Compound	Space group	Case	Functional	Remark	ΔE_f [eV]
SrPd3Si	P4/nmm, #129	neutral point defect V_Sr, 40-atom cell, from the pure elements	GGA-PBEsol	doubtful	4.22
Pt5PdZn2	Pbam, #55	neutral point defect Zn_Pt (site 3 of 3), 32-atom cell, from the pure elements	DFT-LDA	doubtful: it includes the strain energy of another functional's geometry	-0.65
TiNi2Ga	P4/mmm, #123	neutral point defect Ni_Ti, 32-atom cell, from the pure elements	GGA-PBEsol	-	0.53
BaAuIn2Ge	I4mm, #107	neutral point defect V_In, 25-atom cell, from the pure elements	r²SCAN+SOC	doubtful: it includes the strain energy of another functional's geometry	0.89
Ti3CuGa3	C2/m	neutral Ga vacancy (next to 4 Ga and 7 Ti), 42-atom cell, from the pure elements	r²SCAN	-	2.52
Ti2WTa2C5	R-3m	neutral Ta vacancy, 40-atom cell, from the pure elements	HSE	doubtful: it includes the strain energy of another functional's geometry	5.43
K2ZnPo2	Ibam	neutral Zn vacancy, 30-atom cell, from the pure elements	r²SCAN	-	2.03
HfSn2SiO8	I-4m2, #119	neutral point defect V_Hf, 48-atom cell, from the pure elements	MACE-MPA-0 (machine-learned potential)	-	15.77
Ag2HgSnTe4	I-42m, #121	neutral point defect V_Te, 32-atom cell, from the pure elements	MACE-MPA-0+D3(BJ) (machine-learned potential)	-	1.15
MgZn2SSe2	I-4m2, #119	neutral point defect V_Se, 54-atom cell, from the pure elements	GGA-PBEsol	-	3.64
Ag7Al	P-1, #2	neutral point defect H_i, 24-atom cell, Ag-rich	r²SCAN	-	0.81
NbWGeSi3	P4mm, #99	neutral point defect V_W, 24-atom cell, from the pure elements	LAK	doubtful: it includes the strain energy of another functional's geometry	3.87
Pt3TeS3Se2	P3m1, #156	neutral point defect F_i, 36-atom cell, from the pure elements	HSE06+D3(BJ)	doubtful: it includes the strain energy of another functional's geometry	-1.40
Ca2YAgSe4	P2/m	neutral Ag vacancy, 32-atom cell, from the pure elements	GGA-PBEsol	-	0.59
Ni7B3	P6_3mc, #186	neutral point defect C_i, 40-atom cell, Ni-rich	r²SCAN+rVV10	-	2.29
molybdenum dichloride dioxide	Cc, #9	neutral point defect V_Cl (site 2 of 2), 30-atom cell, from the pure elements	DFT-LDA	doubtful: it includes the strain energy of another functional's geometry	2.13
Cu2MnGaSe4	I-42m, #121	neutral point defect V_Cu, 32-atom cell, from the pure elements	GGA-PBEsol	-	0.77
AuCu4In	F-43m, #216	neutral point defect V_Cu, 24-atom cell, from the pure elements	GGA-PBEsol	-	0.75
ordered Sn0.25Ge0.75Se2	C2, #5	neutral point defect V_Ge (site 2 of 2), 36-atom cell, from the pure elements	DFT-LDA	doubtful: it includes the strain energy of another functional's geometry	2.17
Y2Pd4CuGa3	P-4m2, #115	neutral point defect Cu_Ga (5-fold site), 40-atom cell, from the pure elements	SevenNet-0 (machine-learned potential)	-	1.19
CuZn2WO6	P1, #1	neutral point defect V_Zn (5-fold site), 30-atom cell, from the pure elements	HSE	doubtful: it includes the strain energy of another functional's geometry	5.54
Ti3TaWC5	R3m	neutral C vacancy (site 2 of 5), 40-atom cell, from the pure elements	GGA-PBEsol	-	0.69
GaAl3P2As2	P3m1, #156	neutral point defect V_Al (next to 1 As and 3 P), 32-atom cell, from the pure elements	r²SCAN+D4	-	5.00
Ti2WMn3	P4/mmm	neutral W-on-Mn antisite (8-fold site), 24-atom cell, from the pure elements	SOGGA	doubtful: it includes the strain energy of another functional's geometry	1.09
SrLa2Ag	P4mm, #99	neutral point defect La_Sr, 32-atom cell, from the pure elements	r²SCAN+SOC	-	0.02
LaAuN	P4/nmm, #129	neutral point defect V_Au, 24-atom cell, from the pure elements	r²SCAN	-	0.70
InAl3AsSb3	Pm	neutral In vacancy, 32-atom cell, from the pure elements	optB88-vdW	doubtful: it includes the strain energy of another functional's geometry	1.61
La2Co3NiSi4	P-4m2, #115	neutral point defect V_Co (site 3 of 3), 30-atom cell, from the pure elements	SevenNet-l3i5 (machine-learned potential)	-	1.27
ordered Si0.5Ge0.5	R3m, #160	neutral point defect V_Si (site 8 of 8), 48-atom cell, Si-rich	DFT-LDA	doubtful: it includes the strain energy of another functional's geometry	2.54
cubic barium fluoride	-	neutral point defect H_i, 24-atom cell, Ba-rich	PET-OMat-S+D3(BJ) (machine-learned potential)	-	2.42
ordered GeS0.375Te0.625	Cm, #8	neutral point defect V_Te (site 3 of 3), 32-atom cell, from the pure elements	HSE	doubtful: it includes the strain energy of another functional's geometry	1.84
TaNbInC	P-6m2, #187	neutral point defect V_C, 32-atom cell, from the pure elements	r²SCAN	-	2.45